In vacancy near the heterointerface of In₀.₅Ga₀.₅As grown pseudomorphically on InP(001), in In₀.₅Ga₀.₅As, 5.1 Å from interface 1, bonded to 4 As atoms
functional: HSE
remark: one site in one model; this method missed its lab check
isotropic As-75 hyperfine coupling constant of the atom with the largest spin density, charge state -2: 307.8 MHz